Simulation summary

tetragonal HfTi2VN4 [P4mm, tetragonal], point defect Mo_Ti (site 1 of 2), sublattice concentration 1/8 by MACE-MPA-0 (machine-learned potential) -> energy of substitution 2.86 eV
cubic WMn4Ru [F-43m, cubic], point defect Ti_W, sublattice concentration 1/4 by BLYP (remark: doubtful: it includes the strain energy of another functional's geometry) -> energy of substitution -0.63 eV
tetragonal AgAuGa2Se4 [I-4, tetragonal], point defect Na_Ag, sublattice concentration 1/5 by TM (remark: doubtful: it includes the strain energy of another functional's geometry) -> energy of substitution -1.84 eV
hexagonal HfRh6Ge3P [P-6m2, hexagonal], point defect As_Ge, sublattice concentration 1/9 by HSE06 (remark: doubtful: it includes the strain energy of another functional's geometry) -> energy of substitution 0.16 eV
monoclinic CuCdAlTe3 [Cm, monoclinic], point defect Hg_Cu, sublattice concentration 1/6 by r2SCAN (remark: doubtful) -> energy of substitution 1.09 eV
orthorhombic SrPd2SnAs [Cmme, orthorhombic], point defect Pb_As, sublattice concentration 1/6 by PET-OMAD-S (machine-learned potential) -> energy of substitution 0.79 eV
orthorhombic ordered Ga0.875Al0.125As [Fmm2, orthorhombic], point defect Zn_Ga (site 2 of 3), sublattice concentration 1/14 by r2SCAN (remark: doubtful) -> energy of substitution 0.71 eV
brownmillerite Sr2In2O5 [Ima2], Ti substituting for In (6-fold site), 1 in 8 by SevenNet-0 (machine-learned potential) -> energy of substitution -4.98 eV
ramsdellite TiO2 [Pnma, orthorhombic], point defect Ce_Ti, sublattice concentration 1/8 by PET-OMat-S (machine-learned potential) -> energy of substitution -0.11 eV
trigonal HfZr4TiN6 [P3m1, trigonal], point defect Sn_Zr (site 1 of 4), sublattice concentration 1/16 by r2SCAN -> energy of substitution 6.68 eV
MoSi2-type Ti2Pd [I4/mmm], Hf substituting for Ti, 1 in 18 by rev-vdW-DF2 (remark: doubtful: it includes the strain energy of another functional's geometry) -> energy of substitution 0.04 eV
CaCu3 [R-3m], Hf substituting for Ca, 1 in 8 by PBEsol -> energy of substitution 1.04 eV
tetragonal La2FeZnC [P4/mmm, tetragonal], point defect Cd_Zn, sublattice concentration 1/6 by HSE06 (remark: doubtful: the cells may be in different spin or electronic states, so their differences needn't come from the stated change) -> energy of substitution -7.33 eV
CaLaFe2O6 [Pmn21], Sc substituting for La, 1 in 4 by r2SCAN -> energy of substitution 1.24 eV
chalcopyrite CuAlS2, point defect Ge_Cu, sublattice concentration 1/10 by BEEF-vdW (remark: doubtful: it includes the strain energy of another functional's geometry) -> energy of substitution 2.95 eV
tetragonal Y2MnNi4P3 [P-4m2, tetragonal], point defect Re_Mn, sublattice concentration 1/4 by PBEsol -> energy of substitution 1.17 eV
trigonal ZrB2 [P-3m1, trigonal], point defect Na_Zr, sublattice concentration 1/18 by PET-OMAD-S (machine-learned potential) -> energy of substitution 4.42 eV
trigonal In2Au2Sn [P-3m1, trigonal], point defect Li_Au, sublattice concentration 1/12 by r2SCAN (remark: doubtful) -> energy of substitution -0.38 eV
Heusler MnCo2Sn, point defect Mg_Mn, sublattice concentration 1/8 by SevenNet-l3i5 (machine-learned potential) -> energy of substitution 0.36 eV
trigonal Nb3V2CN4 [P3m1, trigonal], point defect Ta_Nb (site 1 of 3), sublattice concentration 1/12 by HSE06 -> energy of substitution -0.04 eV
tetragonal GeS2 [I-42d, tetragonal], point defect Ru_Ge, sublattice concentration 1/10 by HSE06 -> energy of substitution 1.43 eV
tetragonal ordered Cd0.75Hg0.25S [P-4m2, tetragonal], point defect Sb_S (next to 4 Cd), sublattice concentration 1/16 by LDA (remark: doubtful: it includes the strain energy of another functional's geometry) -> energy of substitution 2.45 eV
Ir2AuTe4 [Fd-3m], P substituting for Te, 1 in 32 by HSE06 -> energy of substitution 0.63 eV
Hf4IrPd [P4/mcc], Ni substituting for Pd, 1 in 4 by PET-OMat-S (machine-learned potential) -> energy of substitution 0.49 eV